DFT results

Nb adatom on a free-standing graphene sheet with a C monovacancy edged by 3 N dopants, one on each rim site by rev-vdW-DF2 on r²SCAN+rVV10 geometries (remark: the same calculation in r2SCAN+rVV10 missed its lab check) => binding energy at the global-minimum site with respect to the free atom, positive if bound 6.57 eV, most favourable site energy, adatom on the perfect sheet taken as zero -5.10 eV
single Co adatom on free-standing monolayer h-BN with one B monovacancy under 2% biaxial tensile strain by HSE06+rVV10 on r²SCAN+rVV10 geometries (remark: the same calculation in r2SCAN+rVV10 missed its lab check) => binding energy at the global-minimum site with respect to the free atom, positive if bound 7.91 eV, transition-state energy for penetration relative to the free atom -7.78 eV, most favourable site energy, adatom on the perfect sheet taken as zero -7.59 eV, transition-state energy of through-layer migration, adatom on the pristine layer as reference -7.46 eV
lone niobium atom on a free-standing one-layer 1H-MoS2 membrane with a small pore of two neighbouring missing S columns by rev-vdW-DF2 on r²SCAN+rVV10 geometries (remark: the same calculation in r2SCAN+rVV10 missed its lab check; a lower state that displaces an atom of the sheet isn't counted) => binding energy at the global-minimum site with respect to the free atom, positive if bound 6.75 eV, most favourable site energy, adatom on the perfect sheet taken as zero -3.78 eV
individual Zr atom on a free-standing 1H-MoS2 membrane with a defect cut from its upper face by removing one Mo and three S atoms bonded to it by RPBE on r²SCAN+rVV10 geometries (remark: the same calculation in r2SCAN+rVV10 missed its lab check) => binding energy at the global-minimum site with respect to the free atom, positive if bound 7.67 eV, most favourable site energy, adatom on the perfect sheet taken as zero -5.15 eV
Cu on free-standing pristine 1L 1H-WSe2 under +2% biaxial strain (tensile) by HSE06+rVV10 on r²SCAN+rVV10 geometries (remark: the same calculation in r2SCAN+rVV10 missed its lab check) => binding energy at the global-minimum site with respect to the free atom, positive if bound 1.04 eV, transition-state energy for penetration relative to the free atom 0.63 eV
Cu [Fm-3m], Al-F pair (Al on Cu's site and F on Cu's site), 108-site supercell, 1.80 Å apart, on lattice sites 2.53 Å apart, sharing 4 host neighbours by PBEsol on rescaled r²SCAN geometries (remark: the same calculation in r2SCAN missed its lab check on indium's pairs in Cu and Ag) => binding energy (positive for attraction) 0.445 eV
single Cr atom on freestanding 1H-MoS2 monolayer with two adjacent S vacancies in the top S layer by rev-vdW-DF2 on r²SCAN+rVV10 geometries (remark: the same calculation in r2SCAN+rVV10 missed its lab check) => binding energy at the global-minimum site with respect to the free atom, positive if bound 2.99 eV, transition-state energy for penetration relative to the free atom -0.53 eV, most favourable site energy, adatom on the perfect sheet taken as zero -1.61 eV, transition-state energy of through-layer migration, adatom on the pristine layer as reference 0.85 eV
Au (single atom) / free-standing pristine hexagonal SiO2 bilayer by r²SCAN+rVV10 (remark: this method missed its lab check) => binding energy at the global-minimum site with respect to the free atom, positive if bound 0.75 eV, transition-state energy for penetration relative to the free atom 0.16 eV, energy at the most stable site relative to bulk Au 3.07 eV, energy of the penetration transition state referenced to bulk Au 3.97 eV
Sc single atom + 21.8° 5/7 tilt GB (B-B bonds) in free-standing h-BN monolayer by rev-vdW-DF2 on r²SCAN+rVV10 geometries (remark: the same calculation in r2SCAN+rVV10 missed its lab check) => binding energy at the global-minimum site with respect to the free atom, positive if bound 1.67 eV, transition-state energy for penetration relative to the free atom 1.65 eV, most favourable site energy, adatom on the perfect sheet taken as zero -1.14 eV, transition-state energy of through-layer migration, adatom on the pristine layer as reference 2.18 eV
Pd single atom + 21.8° 5/7 tilt GB (N-N bonds) in free-standing h-BN monolayer by r²SCAN+rVV10 (remark: this method missed its lab check) => binding energy at the global-minimum site with respect to the free atom, positive if bound 1.39 eV, transition-state energy for penetration relative to the free atom 1.72 eV, energy at the most stable site relative to bulk Pd 3.05 eV, energy of the penetration transition state referenced to bulk Pd 6.16 eV, most favourable site energy, adatom on the perfect sheet taken as zero -0.09 eV, transition-state energy of through-layer migration, adatom on the pristine layer as reference 3.01 eV
Al [Fm-3m, no. 225], interstitial H paired with Ru substituting for Al, supercell, N_sites = 108 by r2SCAN meta-GGA (remark: not checked against measurements) => Eb of the most stable configuration found (Eb > 0 for attraction) 0.084 eV
single Co atom on freestanding pristine monolayer TiS2 in the 1T phase by HSE06+rVV10 on r²SCAN+rVV10 geometries (remark: the same calculation in r2SCAN+rVV10 missed its lab check) => binding energy at the global-minimum site with respect to the free atom, positive if bound 3.21 eV, transition-state energy for penetration relative to the free atom -1.05 eV